DFT results

When the (001) facet of ErCoSi2 (Cmcm) (3.9 Å thick layer) is calculated with GGA-PBEsol, the work function is 4.04 eV.
When the (110) facet of ZrTi2V2N5 (I4/mmm) (6.4 Å thick layer) is calculated with r²SCAN, the work function is 3.01 eV.